DFT results

Ni3In (P63/mmc), gap: HSE06, wavelength: 193, period: 100, width: 30, height: 150
functional: r2SCAN, with independent particles
index of refraction of the film at 193 nm: 1.39
film extinction coefficient at 193 nm: 1.81

Ba2BiNbO6 (R-3), gap: G0W0, wavelength: 193, period: 100, width: 30, height: 150
functional: r2SCAN with the gap of G₀W₀@r2SCAN, with independent particles
index of refraction of the film at 193 nm: 2.48
film extinction coefficient at 193 nm: 1.68

In4GeSb2Te (I-42m), gap: own, wavelength: 193, period: 100, width: 30, height: 150
functional: r2SCAN+rVV10, with independent particles
index of refraction of the film at 193 nm: 0.85
film extinction coefficient at 193 nm: 2.09

Cu2CdSnTe4 (I-42m), gap: HSE06, wavelength: 193, period: 100, width: 30, height: 150
functional: r2SCAN+rVV10 with the gap of HSE06, with independent particles
index of refraction of the film at 193 nm: 1.93
film extinction coefficient at 193 nm: 2.22

rhombohedral tetraaluminium tricarbide, gap: HSE06, wavelength: 193, period: 80, width: 30, height: 150
functional: r2SCAN with the gap of HSE06, with independent particles
index of refraction of the film at 193 nm: 2.94
film extinction coefficient at 193 nm: 2.26

BiSn4Te3 (I4/mmm), gap: HSE06, wavelength: 193, period: 100, width: 30, height: 150
functional: r2SCAN+rVV10, with independent particles
index of refraction of the film at 193 nm: 1.51
film extinction coefficient at 193 nm: 1.86

La3ZnO (Imma)
functional: r2SCAN+rVV10, with independent particles
index of refraction of the film at 193 nm: 1.09

Bi4InSe7 (R-3m), gap: own, wavelength: 193, period: 100, width: 30, height: 150
functional: r2SCAN+rVV10, with independent particles
index of refraction of the film at 193 nm: 0.93
film extinction coefficient at 193 nm: 1.44

Hf2RuAl3 (P63/mmc), gap: HSE06, wavelength: 193, period: 100, width: 30, height: 150
functional: r2SCAN, with independent particles
index of refraction of the film at 193 nm: 2.20
film extinction coefficient at 193 nm: 2.17

Ca3Ti2O7 (Cmc21), gap: G0W0, wavelength: 193, period: 100, width: 30, height: 150
functional: r2SCAN with the gap of G₀W₀@r2SCAN, with independent particles
index of refraction of the film at 193 nm: 2.41
film extinction coefficient at 193 nm: 1.32

YCu6O8I (Fm-3m), gap: HSE06, wavelength: 193, period: 100, width: 30, height: 100
functional: r2SCAN, with independent particles
index of refraction of the film at 193 nm: 2.23
film extinction coefficient at 193 nm: 1.15

CuCrO2 (P63/mmc), gap: G0W0, wavelength: 193, period: 100, width: 30, height: 150
functional: r2SCAN+U with the gap of VASP's G₀W₀@r2SCAN, with independent particles
index of refraction of the film at 193 nm: 2.01
film extinction coefficient at 193 nm: 1.38

ZnRuO4 (P2/c), gap: HSE06, wavelength: 193, period: 100, width: 30, height: 100
functional: r2SCAN with the gap of HSE06, with independent particles
index of refraction of the film at 193 nm: 2.18
film extinction coefficient at 193 nm: 1.19

elemental phosphorus (P) (P63/mmc), gap: own, wavelength: 193, period: 100, width: 30, height: 150
functional: r2SCAN+D4, with independent particles
index of refraction of the film at 193 nm: 2.10
film extinction coefficient at 193 nm: 2.14

GeSiS3 (P21/c), gap: G0W0, wavelength: 193, period: 100, width: 30, height: 150
functional: r2SCAN with the gap of G₀W₀@r2SCAN, with independent particles
index of refraction of the film at 193 nm: 2.71
film extinction coefficient at 193 nm: 1.38

cubic indium monoarsenide (F-43m), gap: own, wavelength: 193, period: 100, width: 30, height: 150
functional: r2SCAN+rVV10, with independent particles
index of refraction of the film at 193 nm: 1.21
film extinction coefficient at 193 nm: 2.46